Calculated properties

Sn3PbCl4I4 (P1); r2SCAN+rVV10; mean distance from Sn to its 7 nearest neighbours: 3.179 Å
SnPbCl<sub>2</sub>I<sub>2</sub> (P-1); r2SCAN+rVV10; mean distance from Sn to its 7 nearest neighbours: 3.172 Å